{"compound": "the gas-phase ligand exchange MoO2Cl2 + AlI3 → MoO2ClI + AlClI2", "method": "PBE0-D3(BJ)//ωB97X-D3(BJ)", "remark": "not checked against measurements", "ΔH of reaction at 298 K [kJ/mol]": -8.8}